Calculated properties

Q: What does Boltzmann equation in PET-MAD, on a structure that the potential relaxed and DFT didn't give for InLi$_3$K$_2$O$_4$ (space group P$\bar{1}$) (temperature: 300)?
A: The directionally averaged lattice contribution to the thermal conductivity at 300 K (MLFF + BTE) is 1.38 W/m·K, the lattice thermal conductivity along the most conductive direction at 300 K from the Boltzmann transport equation with a machine-learned potential is 1.82 W/m·K, the lattice contribution to the thermal conductivity at 300 K, minimized over direction (Boltzmann equation, ML interatomic potential) is 1.01 W/m·K, the anisotropy factor κ$_{lat}$(max)/κ$_{lat}$(min) at T = 300 K from the BTE with MLIP force constants is 1.80, the average isotopically pure lattice thermal conductivity at 300 K (BTE, machine-learning potential) is 1.38 W/m·K and the average phonon linewidth-to-frequency ratio at 300 K from the Boltzmann transport equation with a machine-learned interatomic potential is 6.4 %.

Q: What does r2SCAN give for Mo$_2$ScAgO$_8$ (space group P$\bar{3}$m1)?
A: The atomic volume is 15.6 Å^3/atom.

Q: What does r2SCAN give for KY(CO3)2 (space group P312)?
A: The atomic volume is 14.1 Å^3/atom.

Task: estimate the r2SCAN+rVV10 result for CaKI$_3$ (space group R$\bar{3}$c).
Answer: atomic volume 42.5 Å^3/atom

Q: What does perturbation theory (r2SCAN) give for AlBaSiH (space group P3m1)?
A: The ε$_∞$ used in AMSET is 12.1.

Task: estimate the r2SCAN+rVV10 result for Ga$_3$LiNa$_2$I$_{12}$ (space group P2$_1$/c).
Answer: net magnetic moment μ 0.00 Bohr magnetons per atom

Task: estimate the PBE result for Ag3SeI (space group Cc).
Answer: calculated VBM–CBM gap 0.49 eV

Q: What does r2SCAN+rVV10 give for BaRa$_3$I$_8$ (space group Pm$\bar{3}$m)?
A: The wavenumber of the softest optical phonon is 36 cm^-1 and the highest phonon frequency is 109 cm^-1.

Q: What does PBEsol against the same mixture give for LuHg8Ga (space group R-3m) (compare: mixture)?
A: The PBEsol energy relative to the mixture of competing phases is 58 meV/atom.

Task: estimate the HSE06 result for PbInBr3 (space group R3c).
Answer: calculated min. direct gap 3.22 eV

Q: What does r2SCAN+rVV10 give for Tl2ICl (space group Fm-3m)?
A: The theoretical density is 7.36 g/cc, the decomposition energy ΔE$_d$ (compound minus competing phases) is 39 meV/atom and the E$_{coh}$ per atom is 2.80 eV atom⁻¹.

Task: estimate the r2SCAN+rVV10 result for delafossite AgRhO2 (space group R-3m) (remark: without LO-TO splitting).
Answer: highest Γ-point phonon frequency 624 cm^-1

Task: estimate the r2SCAN result for VBiCa$_2$O$_6$ (space group Cmcm).
Answer: atomic volume 16.5 Å^3/atom

Task: estimate the PBEsol result for half-Heusler NiMgSb (space group F$\bar{4}$3m).
Answer: ρ$_{el}$-ph (T = 300 K, lowest-resistivity direction) 8.08 uOhm cm, ratio of the resistivity along the least conductive direction to that along the most conductive 1.00, Ziman resistivity ρ$_e$-ph at T = 77 K 1.18 uOhm cm, phonon-limited TCR at 300 K 0.37 % per K, Drude scattering time τ at 300 K 17.3 fs and plasma frequency (PBEsol) 5.92 eV

Q: What does HSE06 give for Cd$_7$Se$_6$Cl$_2$ (space group Pm)?
A: The calculated min. direct gap is 1.72 eV.

Task: estimate the PBEsol result for Co$_2$YB$_2$C (space group I4/mmm).
Answer: electron-phonon-coupling-weighted log-average phonon energy 28.5 meV and product λ⟨ω²⟩ of EPC constant and mean square phonon frequency 460 meV²

Q: What does r2SCAN+D4 give for ZrCl$_3$ (space group R$\bar{3}$c)?
A: The E$_f$ is -2.09 eV atom⁻¹.
When ZrCl3 (phase not stated) is measured, the formation enthalpy is -719.6 kJ/mol.

Task: estimate the r2SCAN+D4 result for ZnLa$_2$O$_2$I$_4$ (space group P$\bar{4}$m2).
Answer: E$_f$ -2.30 eV atom⁻¹

Task: estimate the HSE06 result for NaHS·H$_2$O (space group C2/m).
Answer: calculated min. direct gap 4.78 eV

Q: What does HSE06 give for ThTiO4 (space group I41/a)?
A: The calculated VBM–CBM gap is 5.45 eV.

Q: What does phonons alone in r2SCAN, at 300 K give for SnIr$_3$Sc$_3$P$_2$ (space group P$\bar{6}$2m)?
A: The electron λ$_{mfp}$ (300 K, r2SCAN) is 6.0 nm.

Q: What does HSE06 give for CaTiO3 (space group R-3)?
A: The low-frequency dielectric constant is 18.0.
When CaTiO3 (Pnma) is measured, the static permittivity is 170 (ceramic, approximate).

Q: What does PBEsol give for SnLi$_2$GeS$_4$ (space group Cm)?
A: The atomic volume is 20.4 Å^3/atom.

Task: estimate the r2SCAN result for LaRuBN (space group P4/nmm).
Answer: net magnetic moment μ 0.00 Bohr magnetons per atom

Task: estimate the r2SCAN+rVV10 result for TiTl$_2$S$_3$ (space group Cmcm).
Answer: theoretical density 5.98 g/cc, decomposition energy ΔE$_d$ (compound minus competing phases) 21 meV/atom and E$_{coh}$ per atom 4.12 eV atom⁻¹

Task: estimate the r2SCAN+rVV10 result for TlOBr (space group Pmmn).
Answer: atomic volume 22.9 Å^3/atom

Q: What does r2SCAN+rVV10 give for SiAs (space group P6$_3$/mmc)?
A: The atomic volume is 22.7 Å^3/atom.

Task: estimate the r2SCAN result for Pr$_2$O$_3$ (space group P$\bar{4}$m2) (remark: 4f moments left out).
Answer: net magnetic moment μ 0.00 Bohr magnetons per atom

Q: What does r2SCAN give for LaSb$_5$O$_{12}$ (space group R$\bar{3}$m)?
A: The proportion of κ$_L$ due to wave-like phonon tunnelling at 300 K (Boltzmann equation, r2SCAN) is 5 %, the κ$_L$,max/κ$_L$,min at 300 K (r2SCAN, BTE) is 1.68, the minimum over directions of the lattice thermal conductivity κ$_l$ at 300 K from r2SCAN Boltzmann transport is 3.66 W/m·K, the mean relative phonon linewidth at 300 K (BTE, r2SCAN) is 1.5 %, the highest principal lattice thermal conductivity (LTC) at 300 K from an r2SCAN phonon BTE calculation is 6.15 W/m·K and the MFP below which phonons contribute 50% of κ$_{lat}$ at 300 K (r²SCAN, BTE) is 43.9 nm.

Task: estimate the r2SCAN+U result for NbFe$_2$LiO$_6$ (space group R3).
Answer: theoretical density 4.84 g/cc and decomposition energy ΔE$_d$ (compound minus competing phases) 60 meV/atom

Task: estimate the r2SCAN+rVV10 result for Rb2GaBrF4 (space group P4/mmm).
Answer: calculated VBM–CBM gap 3.10 eV

Task: estimate the r2SCAN+rVV10 result for CsClF$_2$ (space group P4/mmm).
Answer: E$_f$ -1.87 eV atom⁻¹